r2SCAN on HSE06 geometries run on diamond-cubic Ge, complex formed by a gallium substitutional and a sulfur substitutional, at the measured lattice, charge 0, spin 1/2, about C3v symmetry, nucleus: S with 3 Ge at 2.48 to 2.49 Å and 1 Ga at 2.52 Å, part of the defect, 2.48 Å from the atom with the most spin (remark: the cell is far too small for this state; sensitive to the k-mesh; the isotropic part lacks core polarization) finished: A_iso(³³S) = 234 MHz, ³³S axial hyperfine coupling constant b (where A∥ = a + 2b) = 4.61 MHz
r2SCAN on HSE06 geometries run on monoclinic Ga2O3, complex formed by indium substituting for gallium and sulfur substituting for oxygen, charge +1, spin 1/2, on the O site with 3 Ga at a mean 1.91 Å and the Ga site with 6 O at a mean 2.00 Å, about C1 symmetry, nucleus: S with 2 Ga at 2.23 to 2.34 Å, 1 O at 2.39 Å and 1 In at 2.53 Å, part of the defect and with the most spin (remark: this charge is never the stable one; the isotropic part lacks core polarization) finished: A_iso(³³S) = 118 MHz, ³³S axial hyperfine coupling constant b (where A∥ = a + 2b) = 45.4 MHz
PBEsol on HSE06 geometries run on C (Fd-3m), S on C's site next to interstitial H, charge 0, spin 1/2, about Cs symmetry, nucleus: S with 1 H at 1.28 Å and 4 C at 1.71 to 1.78 Å, part of the defect and with the most spin (remark: the isotropic part lacks core polarization) finished: A_iso(³³S) = 73.3 MHz, ³³S axial hyperfine coupling constant b (where A∥ = a + 2b) = 21.3 MHz
HSE06 run on diamond cubic Si (Fd-3m, cubic), complex formed by a bismuth substitutional and a sulfur substitutional, charge 0, spin 1/2, about Cs symmetry, nucleus: S with 3 Si at 2.30 to 2.33 Å, part of the defect, 2.33 Å from the atom with the most spin (remark: probably depends on the cell's size; the isotropic part lacks core polarization) finished: A_iso(³³S) = 153 MHz, ³³S axial hyperfine coupling constant b (where A∥ = a + 2b) = 3.29 MHz
r2SCAN on HSE06 geometries run on m-HfO2, complex formed by sulfur substituting for oxygen and copper in an interstitial position, charge 0, spin 1/2, on the O site with 3 Hf at a mean 2.08 Å, about C1 symmetry, nucleus: S with 1 Cu at 2.20 Å and 3 Hf at 2.42 to 2.54 Å, part of the defect, 2.2 Å from the atom with the most spin (remark: this charge is never the stable one; the isotropic part lacks core polarization) finished: A_iso(³³S) = 2.84 MHz, ³³S axial hyperfine coupling constant b (where A∥ = a + 2b) = 0.90 MHz
HSE06 run on 4H-SiC, complex formed by sulfur substituting for carbon and a silicon vacancy defect, 4H polytype, charge +1, spin 3/2, on the hexagonal site of Si and the quasi-cubic site of C, about Cs symmetry, nucleus: S with 3 Si at 2.19 to 2.20 Å, part of the defect, 3.01 Å from the atom with the most spin (remark: a state with opposed spins is lower; the ground state is unsure; the isotropic part lacks core polarization) finished: A_iso(³³S) = 27.8 MHz, ³³S axial hyperfine coupling constant b (where A∥ = a + 2b) = 2.42 MHz
HSE06 run on cubic BN, complex formed by sulfur substituting for nitrogen and a nitrogen vacancy defect, charge +1, spin 1/2, about Cs symmetry, nucleus: S with 4 B at 1.79 to 1.87 Å, part of the defect, 2.95 Å from the atom with the most spin (remark: a lower, rearranged state exists; the isotropic part lacks core polarization) finished: A_iso(³³S) = 8.88 MHz, ³³S axial hyperfine coupling constant b (where A∥ = a + 2b) = 2.10 MHz
PBEsol on HSE06 geometries run on wurtzite ZnO, complex formed by sulfur substituting for oxygen and sulfur substituting for oxygen, charge +1, spin 1/2, about Cs symmetry, nucleus: S with 4 Zn at 2.27 to 2.34 Å, part of the defect and with the most spin, mean of 2 alike (remark: this charge is never the stable one; the isotropic part lacks core polarization) finished: A_iso(³³S) = 22.0 MHz, ³³S axial hyperfine coupling constant b (where A∥ = a + 2b) = 25.9 MHz